DFT results

Al$_{3}$WSc$_{2}$ in #166 by PBEsol -> mean linear thermal expansion at 300 K in the full quasi-harmonic approximation by PBEsol 9.4 10⁻⁶/K, share of the positive part of the expansion at 300 K that modes with a negative Grüneisen parameter cancel, by PBEsol 0.00 %